Within r²SCAN, Ag7 Ni1 in C2/m, monoclinic is found to have a bulk modulus B_0 of 112 GPa. Within r2SCAN+D3(BJ), Sb2 Te3 in R-3m, rhombohedral (on the lattice of Pt2Te3) is found to have an avg. NN distance r_NN of 2.839 Å and a Sb-site bond length averaged over the 6 nearest neighbours of 2.839 Å. C17H22B10 in P-1, triclinic (at 6 GPa) was studied in r2SCAN+D3(BJ) (remark: doubtful), where its m_h* (harmonic average over directions) equals 2.443 m₀. Within GGA-PBEsol, VRe7 in P4/mmm (on the lattice of VW7) is found to have a bulk modulus B_0 of 274 GPa. ordered SnS0.5Se1.5 in C2/m, monoclinic (C2/m order with 46% unlike pairs) was studied in r2SCAN+D3(BJ), where its ρ equals 4.361 g cm⁻³, its avg. NN distance r_NN equals 2.489 Å, its cell length a equals 11.11 Å, its lattice constant b equals 6.598 Å, its cell length c equals 11.23 Å and its β (conventional cell) equals 110.5 deg. Within GGA-PBEsol, Co4PtPd2Ni3 in P4mm (at 15 GPa) is found to have a cell length a of 2.539 Å, a cell length c of 17.39 Å, a ρ of 12.14 g cm⁻³, an avg. NN distance r_NN of 2.438 Å, a smallest first-neighbour distance of platinum of 2.539 Å and a d_max from Pt to its first coordination shell of 2.764 Å. Within GGA-PBEsol, Ca2 Te3 Y1 in P-3m1, trigonal is found to have a stiffness matrix element C33 of 73.98 GPa, a stiffness matrix element C44 of 41.29 GPa, a Voigt-Reuss-Hill Poisson ratio ν_VRH of 0.254, a v_L (polycrystal) of 4.110 km s⁻¹, a polycrystalline transverse sound velocity of 2.360 km s⁻¹ and a Debye temperature Θ_D from the average sound velocity of 251.8 K. Within HSE06, ordered Mg0.2Cd0.8S0.8Te0.2 in R3m, rhombohedral is found to have a calculated energy gap of 0.84 eV. Within GGA-PBEsol, Co1 Fe2 Ni3 Pt2 in Pmmm, orthorhombic (-1.5% uniaxial strain along [100]) is found to have an electronic DOS in a window of about ±0.2 eV centered on the Fermi energy of 0.685 states/eV per atom, a spin polarisation in the vicinity of the Fermi level of -42.91 %, a largest atomic spin magnetic moment of 2.910 Bohr magnetons, an energy relative to the unstrained structure of 1.801 meV/atom and a σ_uniaxial (tensile > 0) of -2.855 GPa. Within PET-MAD-S 1.6 (machine-learned potential), Al1 Ga5 N3 P3 in P3m1, trigonal is found to have a formation energy of -0.41 eV atom⁻¹. Within LDA, Al2 As2 Ga1 P1 in Imm2, orthorhombic is found to have a calculated direct gap E_g,dir of 1.565 eV. Within LDA, CH7P7O4 in Pc, monoclinic is found to have an average electron effective mass of 2.58 m₀.